Simulation summary

| compound | space group | system | method | remark | result |
|---|---|---|---|---|---|
| cubic Al | Fm-3m | adsorbed O* on the (111) facet, unreconstructed, with the B step (close-packed, with a triangular microfacet), on the vicinal (332) surface with terraces 13.1 Å wide, one O per 8.5 Å of step, with O at the step, bonded to 2 Al of the step's edge and 1 Al of the step's foot | GGA-PBEsol | - | height relative to the unrelaxed step edge -0.16 angstrom; lateral offset from the unrelaxed step edge toward the lower terrace 0.74 angstrom; d_min(O-Al) 1.83 angstrom |
| interstitial P at the Σ3 (111)[1-10] symmetric tilt grain boundary in bcc W | - | one P atom per 0.17 nm² of boundary, pulled along its normal at 0 K with the lateral lattice held, 30-site bicrystal 4.5 Å across at its narrowest with boundaries 14 Å apart, strain counted from the clean bicrystal's length | r²SCAN | not fully relaxed | largest void radius at 27% strain (measured to the nearest nucleus) 2.8 angstrom; maximum transverse slip between neighbouring atoms at 27% strain 2.4 angstrom |
| N dangling bond (backed by two Si) with added CH3 near the interface of nitrided SiO2 on Si(001) | - | 2.0 Å into the amorphous SiO2 from interface 2 | HISS | one site in one model; shallow levels aren't counted; a lower structure may be missing | most stable charge state over the full Si bandgap 0.00 e |
| CHF3 adsorbed on bare GaAs(110) | - | coverage 0.74 per nm², intact | RPBE-D3//r²SCAN+rVV10 | the same calculation in r2SCAN+rVV10 missed its lab check | binding energy to the surface (negative if bound) -0.15 eV |
| layer of (100)-oriented o-Hf0.5Zr0.5O2 with an amorphous SiO2 underlayer | - | O atom (bonded to 2 Si at 1.62 to 1.64 Å with an angle of 114°; 2.5 Å from the defect's centre; 4.4 Å into the amorphous SiO2 from the interface) at an O vacancy (charge 0; 5.7 Å into the amorphous SiO2 from the interface) in a stack | HSE06 ΔSCF | atoms' shifts narrowly missed their lab check; one small model of the interface; the alloy is an ordered stand-in; includes this model's interface dipole | O 1s BE shift with respect to the mean line of pristine o-Hf0.5Zr0.5O2 1.30 eV |
| boundary diffusion of the substitutional-Co/Rh-site-vacancy pair along the Σ3 (111) symmetric tilt boundary with [1-10] tilt axis in CsCl-type RhAl | - | - | r²SCAN | not checked against measurements | energy change on moving the defect from bulk RhAl to the boundary (negative if energetically favourable) -0.20 eV |
| HfF4(100) | - | ligand transfer F* + Zn(C2H5)2 → C2H5* + ZnF(C2H5), which hands C2H5 to a top Hf atom (originally bonded to 6 F), 1.52 nm² cell | HSE06-D3(BJ)//r²SCAN+rVV10 | not checked against measurements | energy of adsorption before the reaction step (negative if bound) -0.79 eV; energy of reaction between the separated reactants and the separated products 0.87 eV; reaction energy to the adsorbed products, referenced to the separated reactants, excluding desorption -1.03 eV; desorption energy (E_des) of the gas-phase product 1.89 eV |
| activated complex through which CH3OH oxidatively adds to RhCl(PF3) in the gas phase to yield RhH(CH3O)Cl(PF3) | - | singlet path | ωB97X-D3(BJ) | - | length of the O-H bond being cleaved 1.46 angstrom; O–H Mayer BO (bond being broken) 0.28; r_Rh–O (forming bond) 2.02 angstrom; Rh–O Mayer bond order (forming bond) 0.55; r_Rh–H (forming bond) 1.55 angstrom; Rh–H Mayer bond order (forming bond) 0.68 |
| amorphous oxide with a metal composition of In:Ga:Zn = 1:1:4 | - | Zn atom (bonded to 4 O; to 5 O without the defect; 2.56 Å from the defect) at an O vacancy (charge +2; the missing O was bonded to 1 In, 1 Ga and 2 Zn; nearest metals Zn at 2.6 Å, In at 2.6 Å, Ga at 2.7 Å, Zn at 2.8 Å and Ga at 3.2 Å) | HSE06 on r²SCAN geometries | such values missed their lab check; a learned potential made the glass | ⁶⁷Zn NQCC (C_Q) 29.4 MHz |
| gas-phase ion-pair formation e⁻ + S(OEt)2 → S(OEt)⁻ + OEt⁺ (rearranged) + e⁻ | - | - | r²SCAN-D4//ωB97X-D3(BJ) | not checked against measurements | 0 K thermochemical limit for the reaction 7.36 eV |
| zinc-blende AlAs | F-43m | Re on Al's site | DD-RSH-CAM | - | d_min(Re–As), q = -1 2.41 angstrom; Δr(Re) from the lattice site, q = -1 0.10 angstrom |
| tetragonal-phase SrTiO3(001), SrO-terminated and hydroxylated (3.3 Sr–OH–Sr bridges and 3.3 lattice OH per nm²) | - | etch step *Sr + *OH + HF(g) + HF(g) → *Sr-F + HF(g) + H2O(g) (HF turning OH into H2O, with a second HF as the proton's relay, with its F going to Sr), 1.21 nm² cell | rev-vdW-DF2//r²SCAN+rVV10 | not checked against measurements; other bonds change too; the surface is metastable, as it has a lower form | energy of reaction between the separated reactants and the separated products -0.09 eV; reaction energy to the adsorbed products, referenced to the separated reactants, excluding desorption -2.75 eV |